Computed values

With rSCAN, we obtain for B5PAs2Sb2 [I-4m2, #119] a direction-averaged hole mass m_h (harmonic mean) of 0.221 m_0.

Calculations on SnMgTe2 [P4/nmm, #129] with SOGGA yield a V/N of 28.2 Å³ per atom.

Calculations on CoRu4Hf5 [P4/mmm, #123] with MACE-MPA-0 (machine-learned potential) yield a lowest zone-centre optic mode frequency (negative when imaginary) of 42.30 cm⁻¹.

With r²SCAN, we obtain for ZnPt3Mn2 [P-3m1, #164] (lattice parameters set to Mn2Co3Zn values) a magnetic moment of 1.46 μB per atom.

With r²SCAN, we obtain for MnFePtNi5 [Amm2] an isotropic aggregate V_P of 5.617 km s⁻¹, a S-wave velocity of the polycrystalline material of 3.063 km s⁻¹ and a Debye temperature from elastic constants of 447.5 K.

Calculations on NiPdCoSi6 [P3m1, #156] with HSE yield a DOS within ~0.2 eV of E_F of 0.126 states/eV per atom.

With SCAN0, we obtain for GaIn5P3Sb3 [Pmm2, #25] a strong optical absorption onset E_onset at 10 μm⁻¹ of 2.326 eV, a reflectivity at 589 nm of 32.06 %, an index of refraction at 589 nm of 3.570, an index of refraction at 193 nm of 1.510 and a k (193 nm) of 2.845.

Calculations on Ni4PtFeMn4 [P4/m, #83] with r2SCAN+rVV10 yield a DOS within ~0.2 eV of E_F of 0.349 states/eV per atom, a spin polarization P close to the Fermi level of -10.73 %, a highest spin magnetic moment among all atomic sites of 3.859 Bohr magnetons and an element-resolved orbital moment for the most magnetic element of 0.011 Bohr magnetons.